First-principles data

* monoclinic CaF6SrTl2 in P21/c: DFT-r2SCAN formation energy -3.23 eV per atom
* monoclinic Ge4La3Pd2 in C2/m: DFT-r2SCAN volume 23.3 Å³ per atom
* cubic AlSe8W4 in F-43m: DFT-r2SCAN bulk over shear modulus 1.72, longitudinal sound speed 4.33 km/s, transverse sound speed 2.48 km/s, mean sound speed 2.75 km/s, Debye temperature 299 K, minimum lattice thermal conductivity 0.69 W/(m K)
* orthorhombic In5MgSr6 in Immm: DFT-r2SCAN mean Bader basin volume (Sr) 22.4 Å³, mean Bader basin volume (Mg) 35.3 Å³, mean Bader basin volume (In) 47.1 Å³
* tetragonal Cr8Cu3FeSe16 in P-4m2: DFT-r2SCAN theoretical band gap 0.00 eV
* C6H6N2S in P21/c: DFT-r2SCAN r2SCAN gap without the coupling 2.46 eV
* monoclinic C6H6BrCuNO4 in P21/c: DFT-HSE06 sizes of the largest moments within atomic spheres (Cu) 0.74 μB
* monoclinic Br7In3Np in Cm: DFT-HSE06 theoretical least direct gap 1.13 eV
* triclinic C10H12O3N2 in P1: r2SCAN+rVV10 electrons per atom (filled shells, C 2p) 2.7, band centre from the valence band top (filled shells, C 2p) -4.17 eV, electrons per atom (filled shells, H 1s) 0.7, band centre from the valence band top (filled shells, H 1s) -5.12 eV, electrons per atom (filled shells, O 2p) 4.5, band centre from the valence band top (filled shells, O 2p) -3.27 eV
* triclinic PtRuU4 in P1: DFT-r2SCAN resistivity times mean free path along worst axis 33.8 ×10⁻¹⁶ Ω m²
* orthorhombic N4Np2Sr in Cmcm: DFT-r2SCAN volume 15.4 Å³ per atom
* rhombohedral NiPt2Sc4Zn in R-3m: DFT-r2SCAN mean Bader basin volume (Sc) 10.6 Å³, mean Bader basin volume (Ni) 19.4 Å³, mean Bader basin volume (Pt) 28.7 Å³, mean Bader basin volume (Zn) 19.3 Å³